Q: What does r2SCAN give for the interchange of one N atom and one O atom in Si2ON2 (Cmc2_1, orthorhombic) (charge: 0)?
A: The energy required to interchange two atoms on nearby lattice sites is 2.26 eV.

Task: estimate the r2SCAN with HSE06 band edges result for Al_Mg in Cu2MgTiS4 (I-42m, tetragonal) (remark: further charges may be stable).
Answer: zero-phonon line energy E_ZPL for capture of a hole by the defect with charge 0 1.61 eV, lattice reorganization energy λ (h⁺ capture, initial q = 0) 0.07 eV, peak photon energy emitted if hole capture by the 0 charge state is radiative 1.54 eV and PL FWHM (300 K, hole capture, initial charge 0) 0.14 eV

Task: estimate the r2SCAN with HSE06 band edges result for interstitial Na in cubic Y2O3 (Ia-3) (in the growth that favours it most).
Answer: E_form at the VBM (q = +1) -2.31 eV

Q: What does r2SCAN give for the (0001) face of CrN2 (P6_3/mmc, hexagonal) (terminated by N over Cr)?
A: The calculated surface band gap is 0.00 eV.